Computed values

antiperovskite Mn$_{3}$ZnN | DFT (r2SCAN) | ε″ (interband, 3 eV) 11 | ε″ (interband, 5 eV) 8.8
V$_{4}$MoFe$_{3}$ (Pmmm) | DFT (r2SCAN) | single-crystal elastic constant C11 285 GPa | single-crystal elastic constant C12 72.8 GPa | single-crystal elastic constant C13 76.5 GPa | single-crystal elastic constant C22 252 GPa | single-crystal elastic constant C23 73.7 GPa | single-crystal elastic constant C33 237 GPa
Cu$_{5}$Si (pentacopper silicide) (P4/mmm) | DFT (r2SCAN) | product of resistivity and electron mean free path along the least favourable axis 12.0 ×10⁻¹⁶ Ω m²
Sc$_{5}$TiN$_{6}$ (C2/m) | DFT (r2SCAN) | single-crystal elastic constant C11 467 GPa | single-crystal elastic constant C12 109 GPa | single-crystal elastic constant C13 103 GPa | single-crystal elastic constant C22 468 GPa | single-crystal elastic constant C23 104 GPa | single-crystal elastic constant C33 473 GPa
Mg$_{3}$InTe$_{4}$ (I$\bar{4}$2m) | r2SCAN+rVV10 | formation energy from the elements -0.77 eV/atom
BaSrZnN$_{2}$ (I4mm) | hybrid DFT (HSE06) | computed band gap E$_{g}$ 1.54 eV
C$_{16}$H$_{20}$O$_{3}$ (P$\bar{1}$) | r2SCAN+rVV10 | electron effective mass at 24° from [11$\bar{1}$] 3.8 m_0 | electron effective mass at 6° from [1$\bar{1}$1] 5.2 m_0
CsK$_{2}$AuO (P4/mmm) | r2SCAN+rVV10 shifted to the HSE06 gap | static refractive index n(0) 2.03 | high-frequency dielectric constant ε$_{∞}$ 4.14 | RI at 589 nm 2.04 | double refraction at long wavelengths 0.033 | birefringence at a wavelength of 589 nm 0.161 | direct optical absorption onset E$_{onset}$ at 1 μm⁻¹ 1.19 eV
Mg$_{6}$AuZn (I4/mmm) | DFT (r2SCAN) | ρ$_{calc}$ 4.26 g cm⁻³
AmV$_{2}$O$_{5}$ (Pmmn) | r2SCAN+U | E_above_hull 52 meV per atom | ρ$_{calc}$ 6.78 g cm⁻³ | ΔE$_{f}$ with SOC -2.770 eV/atom
Ba2MgNbO6 (Fm-3m) | DFT (r2SCAN) | average atomic basin volume of barium from Bader analysis 21.6 Å³ | average atomic basin volume of magnesium from Bader analysis 4.7 Å³ | average atomic basin volume of niobium from Bader analysis 8.7 Å³ | average atomic basin volume of oxygen from Bader analysis 13.5 Å³
TaMnZn (R$\bar{3}$m) | DFT (r2SCAN) | orbital-resolved DOS at E$_{F}$ for Ta 5d (eV⁻¹ per Ta atom) 0.76 | orbital-resolved DOS at E$_{F}$ for Mn 3d (eV⁻¹ per Mn atom) 0.65 | orbital-resolved DOS at E$_{F}$ for Zn 3d (eV⁻¹ per Zn atom) 0.016